Relaxed structures from a DFT study of Ni on In's site at the P core of the perfect 60° dislocation in InP (F-43m)

They can include metastable forms and reference structures, such as a clean host or a free molecule. Learned potentials proposed many of the starting structures, and made any amorphous part.

The defect in the dipole's cell (In287NiP288, charge -1), relaxed in r2SCAN:
576
Lattice="19.6787 -20.5315 -0.9592 23.5939 20.5315 0.4259 0 0 16.707" pbc="T T T"
P 25.754 -0.468 -0.307
P 23.927 -3.844 -0.031
In 19.037 -2.972 -0.033
In 26.344 -2.985 -0.031
P 21.706 -7.254 0.139
In 24.115 -6.406 0.111
P 16.689 -3.876 0.064
P 31.581 -3.558 0.097
P 21.532 -17.532 0.187
In 16.809 -16.692 0.246
In 23.987 -16.657 0.179
P 24.143 -14.087 0.223
In 26.592 -13.262 0.238
In 19.346 -13.245 0.25
P 26.644 -10.669 0.209
In 21.777 -9.817 0.205
In 29.075 -9.79 0.238
P 29.09 -7.178 0.157
In 16.894 -6.423 0.211
In 31.52 -6.211 0.201
P 16.952 -14.135 0.317
P 19.377 -10.685 0.255
In 14.617 -9.868 0.376
P 14.542 -7.334 0.386
In 11.963 -3.046 0.394
In 34.223 -2.888 0.385
P 12.24 -10.73 0.514
P 42.207 -0.466 0.533
In 9.784 -6.53 0.574
P 9.682 -4.009 0.648
P 35.035 -0.418 0.63
In 37.504 0.425 0.57
P 7.393 -7.309 0.718
P 38.004 2.951 0.749
In 5.503 -2.894 0.815
In 33.442 4.043 0.939
In 35.85 7.281 0.871
P 6.404 -0.439 0.991
In 1.406 0.453 1.049
P 33.434 6.554 0.993
In 9.073 0.399 1.132
P 31.08 3.182 1.132
In 31.012 10.698 1.079
P 9.288 2.956 1.176
In 28.664 7.346 1.202
P 28.618 9.877 1.204
P 11.785 6.323 1.299
P 26.31 6.422 1.319
P 21.492 9.821 1.342
P 14.215 9.855 1.275
In 16.654 10.691 1.331
In 23.892 10.704 1.302
P 16.737 13.27 1.316
P 23.979 13.262 1.321
In 19.187 14.103 1.35
In 26.375 14.181 1.259
P 26.655 16.726 1.326
In 11.824 3.708 1.354
In 26.456 3.875 1.395
P 19.115 6.401 1.404
In 14.202 7.249 1.355
In 21.521 7.26 1.385
P 19.431 16.662 1.403
In 21.897 17.55 1.403
P 16.854 2.979 1.494
P 24.107 2.962 1.502
In 19.267 3.838 1.51
P 14.903 -0.513 1.631
P 29.319 -0.417 1.749
In 17.266 0.436 1.702
P 22.156 -0.456 1.771
In 24.53 0.429 1.753
In 22.657 -2.985 2.032
In 31.445 0.832 2.024
P 20.269 -3.844 2.071
P 27.677 -3.797 2.095
In 15.47 -3.01 2.126
In 30.126 -2.887 2.13
P 25.372 -7.242 2.213
In 20.481 -6.399 2.22
In 27.796 -6.373 2.23
P 17.952 -17.573 2.32
In 20.368 -16.662 2.277
P 20.53 -14.101 2.331
In 22.947 -13.232 2.309
P 22.992 -10.664 2.296
P 30.277 -10.702 2.346
In 18.186 -9.826 2.346
In 25.415 -9.818 2.29
P 18.101 -7.274 2.297
P 32.733 -7.149 2.315
In 15.803 -13.251 2.415
In 35.211 -6.385 2.443
P 13.17 -3.941 2.439
P 15.807 -10.709 2.45
In 13.332 -6.476 2.463
P 35.412 -3.813 2.477
In 37.935 -2.994 2.536
In 11.028 -9.889 2.594
P 10.976 -7.367 2.636
P 38.633 -0.497 2.635
In 41.083 0.423 2.626
In 6.282 -6.421 2.835
In 34.081 0.662 2.766
In 8.771 -3.133 2.87
In 36.942 3.904 2.853
P 37.011 6.433 2.943
P 6.378 -3.882 2.951
P 34.552 3.15 3.008
P 2.613 -0.43 3.105
In 5.143 0.433 3.077
In 32.251 7.365 3.098
P 5.523 2.991 3.213
P 32.207 9.884 3.151
In 8.02 3.787 3.272
In 29.944 4.007 3.275
P 8.117 6.378 3.295
P 29.867 6.529 3.275
In 27.441 10.741 3.295
P 27.481 13.278 3.346
P 9.598 -0.722 3.362
In 10.567 7.215 3.376
In 25.112 7.28 3.409
P 17.868 9.823 3.426
P 25.067 9.832 3.384
In 20.29 10.677 3.431
In 13.005 10.763 3.351
P 20.382 13.241 3.434
In 22.803 14.124 3.414
In 25.512 17.6 3.417
P 13.147 2.872 3.467
P 27.647 3.003 3.489
P 15.456 6.392 3.46
P 22.73 6.398 3.477
In 17.88 7.25 3.484
P 23.072 16.678 3.471
In 13.608 0.308 3.645
P 20.51 2.973 3.617
In 15.562 3.809 3.558
In 22.895 3.843 3.576
P 18.523 -0.446 3.831
In 20.903 0.429 3.823
In 28.101 0.492 3.822
P 25.762 -0.462 3.877
P 23.926 -3.842 4.146
In 19.033 -2.97 4.136
P 16.686 -3.875 4.229
In 26.342 -2.981 4.151
In 24.003 -16.675 4.349
P 21.706 -7.251 4.315
P 29.088 -7.182 4.338
In 24.115 -6.405 4.29
P 31.58 -3.565 4.278
P 21.545 -17.534 4.352
In 16.816 -16.694 4.418
P 24.147 -14.101 4.392
In 26.592 -13.268 4.422
In 19.349 -13.245 4.425
P 19.379 -10.684 4.43
P 26.644 -10.677 4.387
In 21.778 -9.814 4.381
In 29.075 -9.794 4.423
In 16.889 -6.421 4.381
In 31.518 -6.214 4.382
P 16.959 -14.139 4.487
In 14.609 -9.861 4.539
P 14.532 -7.325 4.534
P 11.471 -0.683 4.513
In 12.079 -3.137 4.606
In 34.222 -2.901 4.56
P 12.227 -10.716 4.661
P 42.234 -0.471 4.696
In 37.55 0.417 4.733
In 9.812 -6.623 4.774
P 35.091 -0.447 4.775
P 7.399 -7.331 4.904
P 9.8 -4.133 4.912
P 38.014 2.946 4.921
In 35.84 7.29 5.038
In 5.365 -2.924 5.07
In 33.418 4.026 5.128
In 1.43 0.452 5.193
P 33.428 6.544 5.167
P 6.087 -0.443 5.28
In 31.006 10.683 5.258
In 8.595 0.414 5.399
P 9.225 2.919 5.399
P 31.091 3.095 5.352
In 28.646 7.361 5.354
P 28.606 9.885 5.37
In 26.346 14.16 5.45
In 11.795 3.631 5.526
P 11.774 6.272 5.476
P 26.303 6.412 5.491
In 14.187 7.226 5.531
P 14.208 9.839 5.454
P 21.485 9.816 5.52
In 16.647 10.679 5.509
In 23.884 10.696 5.478
P 16.735 13.26 5.495
P 23.953 13.252 5.503
In 19.185 14.097 5.525
P 26.554 16.709 5.532
In 26.451 3.862 5.576
P 19.113 6.397 5.583
In 21.519 7.255 5.563
P 19.438 16.656 5.574
In 21.905 17.549 5.562
P 16.854 2.969 5.677
P 24.096 2.96 5.678
In 19.262 3.835 5.688
P 14.93 -0.53 5.817
P 29.331 -0.419 5.94
In 17.274 0.425 5.896
In 24.498 0.425 5.92
P 22.127 -0.461 5.95
P 20.263 -3.845 6.245
In 22.651 -2.987 6.208
P 27.672 -3.803 6.273
In 15.503 -3.008 6.318
In 30.12 -2.88 6.307
In 20.373 -16.67 6.45
P 25.368 -7.25 6.39
In 20.476 -6.399 6.395
In 27.79 -6.376 6.41
P 17.956 -17.575 6.495
P 20.53 -14.106 6.506
In 22.947 -13.238 6.482
P 22.988 -10.669 6.47
P 30.275 -10.722 6.524
In 18.183 -9.826 6.52
In 25.414 -9.828 6.471
P 18.095 -7.273 6.47
P 32.73 -7.156 6.494
In 31.45 0.79 6.487
In 15.806 -13.259 6.583
P 15.808 -10.718 6.607
In 35.208 -6.39 6.622
In 13.358 -6.527 6.654
P 13.237 -4.008 6.66
P 35.416 -3.819 6.652
In 37.939 -2.994 6.707
In 11.04 -9.934 6.777
P 11.007 -7.425 6.836
P 38.649 -0.499 6.814
In 41.096 0.419 6.793
In 34.171 0.632 6.907
In 6.278 -6.443 7.017
In 8.775 -3.178 7.037
In 36.943 3.896 7.023
P 6.374 -3.908 7.137
P 37.014 6.427 7.101
P 34.556 3.139 7.184
P 2.474 -0.428 7.325
In 32.24 7.359 7.267
P 32.209 9.875 7.327
In 4.936 0.467 7.361
P 5.487 2.997 7.414
In 29.916 4.072 7.389
P 29.84 6.581 7.432
P 9.517 -0.746 7.519
In 7.994 3.79 7.497
P 8.105 6.377 7.486
In 27.437 10.725 7.477
In 13 10.753 7.53
P 27.474 13.263 7.525
P 13.123 2.843 7.646
P 15.442 6.374 7.637
In 10.565 7.186 7.557
In 25.109 7.273 7.582
P 17.857 9.81 7.605
P 25.06 9.825 7.561
In 20.278 10.666 7.609
P 20.362 13.23 7.616
In 22.779 14.114 7.599
In 25.435 17.593 7.632
P 27.651 2.983 7.655
In 15.538 3.789 7.731
P 22.726 6.391 7.655
In 17.866 7.235 7.662
P 23.015 16.669 7.662
In 13.539 0.27 7.783
P 20.499 2.967 7.799
In 22.885 3.835 7.755
P 18.504 -0.45 8.039
P 25.701 -0.482 8.043
In 20.89 0.426 8.017
In 28.037 0.446 7.97
P 23.913 -3.853 8.322
In 19.048 -2.97 8.322
In 26.33 -2.99 8.325
P 16.706 -3.875 8.424
P 31.589 -3.552 8.45
P 21.523 -17.532 8.54
In 23.978 -16.655 8.547
P 21.695 -7.258 8.491
P 29.09 -7.184 8.512
In 24.105 -6.413 8.465
In 16.815 -16.696 8.596
P 24.138 -14.086 8.574
In 19.346 -13.25 8.602
In 26.592 -13.277 8.622
P 19.369 -10.688 8.608
P 26.644 -10.682 8.568
In 21.77 -9.822 8.557
In 29.074 -9.798 8.598
In 16.902 -6.421 8.565
In 31.519 -6.203 8.558
P 16.951 -14.138 8.666
In 14.632 -9.901 8.715
P 14.567 -7.376 8.71
In 12.052 -3.14 8.746
In 34.244 -2.872 8.732
P 11.398 -0.686 8.685
P 12.252 -10.755 8.833
In 9.812 -6.655 8.945
P 42.17 -0.471 8.903
In 37.557 0.41 8.917
P 35.116 -0.432 8.98
P 7.397 -7.353 9.082
P 9.796 -4.168 9.078
P 38.014 2.945 9.096
In 5.345 -2.934 9.245
In 35.858 7.264 9.208
In 33.432 4.058 9.295
P 33.436 6.565 9.335
In 1.345 0.464 9.425
In 31.005 10.662 9.435
P 6.009 -0.449 9.468
P 31.049 3.282 9.489
In 28.646 7.347 9.546
In 8.537 0.346 9.594
In 31.474 0.782 9.648
P 9.189 2.866 9.597
P 14.2 9.822 9.633
P 28.603 9.871 9.555
In 26.335 14.151 9.625
In 11.747 3.579 9.702
In 26.45 3.86 9.723
P 11.761 6.236 9.661
P 26.299 6.409 9.667
In 14.169 7.205 9.708
In 21.506 7.242 9.739
P 21.475 9.804 9.697
In 16.638 10.67 9.689
In 23.874 10.685 9.654
P 23.943 13.242 9.679
P 16.724 13.252 9.678
In 19.172 14.092 9.709
P 26.534 16.698 9.709
P 19.098 6.38 9.761
P 19.41 16.652 9.763
In 21.869 17.546 9.762
P 16.82 2.951 9.859
P 24.098 2.954 9.853
In 19.237 3.815 9.867
P 14.814 -0.542 10.055
P 22.133 -0.466 10.135
P 29.3 -0.401 10.086
In 17.192 0.401 10.085
In 24.505 0.42 10.113
P 20.261 -3.849 10.436
P 27.673 -3.798 10.443
In 22.65 -2.992 10.39
In 15.507 -3.002 10.5
In 30.114 -2.849 10.462
In 20.363 -16.67 10.641
P 22.986 -10.667 10.648
In 25.41 -9.821 10.643
P 25.367 -7.245 10.563
In 20.475 -6.403 10.578
In 27.791 -6.371 10.58
P 17.945 -17.576 10.679
P 20.525 -14.106 10.687
In 22.943 -13.236 10.667
P 30.272 -10.729 10.698
In 18.178 -9.83 10.703
P 18.093 -7.276 10.66
P 32.728 -7.159 10.668
In 15.796 -13.264 10.769
P 15.801 -10.72 10.811
In 13.369 -6.59 10.809
In 35.202 -6.383 10.803
P 13.266 -4.074 10.754
P 35.4 -3.81 10.842
In 11.048 -9.996 10.939
In 37.92 -2.992 10.898
P 11.023 -7.497 10.98
P 38.612 -0.495 11.026
In 41.061 0.42 11.012
In 33.89 0.63 11.01
In 6.266 -6.46 11.185
In 8.728 -3.194 11.164
In 36.916 3.881 11.194
P 6.339 -3.935 11.307
P 34.531 3.102 11.339
P 37.004 6.417 11.291
In 32.238 7.34 11.444
P 2.457 -0.435 11.509
P 32.206 9.853 11.505
In 4.925 0.467 11.588
P 5.468 3 11.587
In 29.899 4.038 11.596
P 29.842 6.554 11.628
In 7.996 3.712 11.741
P 8.105 6.332 11.669
In 10.548 7.176 11.732
P 25.054 9.817 11.736
In 12.995 10.749 11.704
In 27.428 10.718 11.652
P 27.463 13.252 11.698
P 9.231 -0.757 11.826
P 27.623 3.009 11.837
P 15.427 6.354 11.815
P 22.721 6.386 11.83
In 17.855 7.222 11.839
In 25.104 7.266 11.757
P 17.852 9.798 11.782
In 20.274 10.659 11.787
P 20.361 13.224 11.794
In 22.778 14.108 11.778
P 23.013 16.663 11.843
In 25.432 17.59 11.818
P 13.06 2.834 11.869
In 15.503 3.768 11.918
In 22.886 3.832 11.926
P 20.5 2.961 11.969
In 13.534 0.308 12.117
In 28.099 0.506 12.127
P 18.497 -0.456 12.201
P 25.762 -0.459 12.224
In 20.883 0.419 12.188
P 23.926 -3.845 12.499
In 19.032 -2.974 12.508
In 26.341 -2.977 12.494
In 24.113 -6.406 12.641
P 16.682 -3.871 12.617
P 31.573 -3.555 12.616
P 21.525 -17.536 12.725
In 23.983 -16.663 12.725
P 26.642 -10.673 12.738
In 21.774 -9.819 12.735
P 21.704 -7.255 12.669
P 29.088 -7.181 12.684
In 16.886 -6.42 12.748
In 31.515 -6.204 12.727
P 11.252 -0.952 12.729
In 16.8 -16.698 12.774
P 16.948 -14.141 12.848
P 24.142 -14.089 12.755
In 26.594 -13.265 12.777
In 19.342 -13.25 12.78
P 19.373 -10.688 12.786
In 29.073 -9.793 12.766
In 12.065 -3.389 12.844
In 14.613 -9.873 12.912
P 14.536 -7.337 12.928
In 34.207 -2.865 12.914
P 12.234 -10.734 13.042
In 9.808 -6.809 13.087
P 9.79 -4.343 13.111
P 42.192 -0.474 13.093
P 34.948 -0.376 13.105
In 37.44 0.426 13.084
P 7.374 -7.394 13.248
P 37.993 2.944 13.272
In 5.376 -2.803 13.378
In 33.45 4.04 13.447
In 35.851 7.278 13.397
P 33.435 6.551 13.516
P 6.24 -0.374 13.571
Ni 8.433 0.362 13.597
In 1.382 0.451 13.628
In 30.988 10.628 13.61
P 31.081 3.207 13.663
In 28.638 7.341 13.724
P 28.587 9.859 13.733
P 9.103 2.569 13.767
P 11.744 6.222 13.832
P 26.291 6.41 13.849
P 14.198 9.818 13.806
In 23.886 10.695 13.832
In 26.355 14.175 13.798
In 11.582 3.552 13.889
In 26.434 3.866 13.919
P 19.109 6.388 13.935
In 14.154 7.196 13.883
In 21.516 7.249 13.915
P 21.486 9.811 13.873
In 16.636 10.67 13.863
P 16.727 13.253 13.851
P 23.962 13.252 13.855
In 19.176 14.093 13.885
P 19.419 16.653 13.941
P 26.584 16.721 13.879
In 21.882 17.544 13.946
P 16.842 2.96 14.025
P 24.09 2.952 14.032
In 19.256 3.825 14.038
P 14.845 -0.518 14.253
P 22.146 -0.464 14.301
P 29.308 -0.418 14.269
In 17.23 0.415 14.253
In 24.518 0.421 14.274
In 31.417 0.858 14.526
P 20.268 -3.849 14.607
P 27.676 -3.796 14.619
In 22.655 -2.99 14.564
P 10.029 -0.796 14.606
P 25.371 -7.243 14.741
In 15.458 -3.009 14.684
In 30.125 -2.885 14.651
In 20.359 -16.666 14.814
In 22.943 -13.234 14.84
P 22.989 -10.665 14.826
In 25.414 -9.819 14.818
P 18.098 -7.276 14.831
P 32.731 -7.148 14.84
In 20.479 -6.403 14.752
In 27.794 -6.372 14.756
P 17.938 -17.575 14.854
P 20.525 -14.104 14.863
In 15.801 -13.255 14.947
P 30.277 -10.706 14.871
In 18.183 -9.828 14.878
P 15.805 -10.713 14.986
In 13.335 -6.506 15.03
In 35.207 -6.375 14.972
P 13.173 -3.973 15.031
P 35.403 -3.799 15.005
In 8.878 -3.142 15.112
In 37.926 -2.987 15.07
In 11.039 -9.935 15.155
P 10.991 -7.423 15.217
P 38.576 -0.48 15.166
In 41.04 0.422 15.171
In 6.3 -6.401 15.337
In 34.051 0.661 15.291
P 6.46 -3.86 15.386
In 36.941 3.9 15.378
P 34.55 3.147 15.527
P 37.009 6.431 15.473
In 32.253 7.351 15.626
P 2.572 -0.437 15.688
In 5.098 0.459 15.651
In 8.012 3.765 15.734
P 32.208 9.868 15.688
P 5.497 3.009 15.771
In 29.914 4.049 15.764
P 8.113 6.37 15.831
P 29.855 6.559 15.799
In 27.448 10.739 15.836
In 10.556 7.208 15.886
In 25.113 7.283 15.941
P 25.07 9.835 15.916
In 13.003 10.762 15.874
P 27.5 13.28 15.868
P 13.127 2.931 15.989
P 27.639 3.009 16.013
P 15.452 6.398 15.987
P 22.731 6.397 16.009
In 17.878 7.249 16.012
P 17.866 9.821 15.956
In 20.288 10.673 15.961
P 20.377 13.236 15.968
In 22.796 14.118 15.951
P 23.049 16.67 16.019
In 25.476 17.602 15.983
P 20.509 2.97 16.148
In 15.56 3.822 16.08
In 22.894 3.842 16.109
In 13.569 0.418 16.265
In 28.08 0.498 16.326
P 18.527 -0.45 16.364
In 20.91 0.429 16.357
P 11.191 -0.61 16.483
